Computed values

| compound | space group | method | shear modulus μ [GPa] | Young's modulus E [GPa] |
|---|---|---|---|---|
| Mg2GeN2 | P42/mbc, No. 135 | PBEsol | 79 | 191 |
| Dy3Au4Zn2 | Amm2, No. 38 | r2SCAN+rVV10 | 32 | 86 |
| Ba24VMo7O48 | P1, No. 1 | r2SCAN | 38 | 101 |
| Pb2Tb2O7 | Fd-3m, No. 227 | r2SCAN | 80 | 206 |